Computed values

Within ωB97M-V/SMD//B3LYP-D4, the first transition state in the aqueous cleavage of the Si-O bond of Si(OSiH3)(OH)2-OH (a cluster model of SiO2) by HF with HCl (3 further explicit waters, etchant at 1 mol/L, its parts already together, associative path; at this point: Si-F forms and 3 H transfers) is found to have a Si-O Wiberg bond order (bond to the leaving group) of 0.76, an intrinsic atomic orbital charge on the central Si of 1.92 e, an intrinsic atomic orbital charge on the leaving O of -0.91 e and a Si-F Wiberg bond order (forming bond) of 0.21. the first intermediate in the aqueous cleavage of the Si-O bond of Si(C6H5)(OH)2-OSiH3 (a cluster model of a low-k film or a silane's monolayer) by HF (3 further explicit waters, etchant at 1 mol/L, associative path; at this point: adduct) was studied in ωB97M-V/SMD//B3LYP-D4, where its Si-O Wiberg bond order (bond to the leaving group) equals 0.48, its intrinsic atomic orbital charge on the central Si equals 1.81 e, its intrinsic atomic orbital charge on the leaving O equals -0.99 e and its Si-F Wiberg bond order (new bond) equals 0.47. the first transition state of Si-O bond breaking in the aqueous etching of SiO$_2$ by H$_3$PO$_4$ (modeled with the Si(OH)$_2$F-OSiH$_3$ cluster) (4 further explicit waters, etchant at 1 mol/L, associative path; at this point: Si-O forms) was studied in ωB97M-V/SMD//B3LYP-D4, where its Si-O Wiberg bond order (bond to the leaving group) equals 0.75, its intrinsic atomic orbital charge on the central Si equals 1.96 e, its intrinsic atomic orbital charge on the leaving O equals -1.01 e and its Si-O Wiberg bond order (forming bond) equals 0.22. Within ωB97M-V/SMD//B3LYP-D4, the intermediate in the aqueous cleavage of the Si-O bond of Si(OH)3-OH by water (helped by NH4⁺) (3 further explicit waters, etchant at 1 mol/L, associative path; at this point: adduct) is found to have a Si-O Wiberg bond order (bond to the leaving group) of 0.47, an intrinsic atomic orbital charge on the central Si of 1.87 e and an intrinsic atomic orbital charge on the leaving O of -0.81 e.